Calculated properties

At the ωB97X-D3(BJ) level, the reactant complex of the gas-phase ligand exchange AlH(CH3)2 + Al(N(CH3)2)3 → Al(N(CH3)2)(CH3)2 + AlH(N(CH3)2)2 (multiplicity: singlet) shows a r_Al–H (bond formed during the reaction) of 3.54 Å and a Mayer bond order of the Al–H bond formed in the reaction of 0.00.